| Compound | Case | Functional | Remark | Result |
|---|---|---|---|---|
| Zr–Pt pair (neutral atoms, isolated) | different orbitals for different spins, lowest state found | scalar-relativistic MP2 | unlike r2SCAN's | twice the total spin projection (2S_z) at 0.35 Å 2; twice the total spin projection (2S_z) at 1.6 Å 0.00; twice the total spin projection (2S_z) at 1.8 Å 0.00; twice the total spin projection (2S_z) at 2 Å 0.00 |
| (2×1)-reconstructed silicon (100) surface with one chlorine atom bonded to each dimer atom | one impact of a neutral 25 eV Ar atom, incident along the normal, aimed at a point 0.1 Å from the highest Si atom, on a line that passes 0.75 Å from Cl 1.9 Å above the top and 0.10 Å from Si at the top, slab at 0 K, depths below the host's highest atom, negative above it | r²SCAN molecular dynamics | one trajectory, not a mean | projectile nearest-neighbour distance after 1.2 fs 3.65 Å; projectile nearest-neighbour distance after 7.1 fs 3.02 Å; projectile nearest-neighbour distance after 13 fs 2.40 Å; projectile nearest-neighbour distance after 19.3 fs 1.87 Å; projectile nearest-neighbour distance after 23.8 fs 1.69 Å; projectile nearest-neighbour distance after 29.6 fs 1.89 Å |
| reaction ZnCl(O₂CH)(g) + e⁻ → Zn(O₂CH)(g) + Cl⁻(g) | - | B2GP-PLYP-D3(BJ)//ωB97X-D3(BJ) | not checked against measurements | 0 K thermochemical threshold energy 0.82 eV |
| amorphous InGaZnO4 of low density (5.53 g/cm³) | In atom (neighbours O at 2.06, 2.15, 2.15, 2.38 and 2.40 Å; nearest metal Ga at 3.01 Å; 1.93 Å from the defect) with the most spin in its sphere at an O vacancy (charge +1; the missing O was bonded to 2 In and 1 Ga; nearest metals Ga at 1.3 Å, In at 1.9 Å, In at 2.7 Å, Ga at 3.3 Å and Zn at 3.6 Å) | LAK on r²SCAN geometries | not checked against measurements; a learned potential made the glass; the isotropic part lacks core polarization; this form is never the stable one in HSE06 | isotropic hyperfine interaction with the indium-115 nucleus 1779 MHz; principal ¹¹⁵In hyperfine coupling constant of least magnitude 1704 MHz; principal hyperfine parameter Aii of ¹¹⁵In (second largest in magnitude) 1707 MHz; principal ¹¹⁵In hyperfine coupling constant of greatest magnitude 1924 MHz |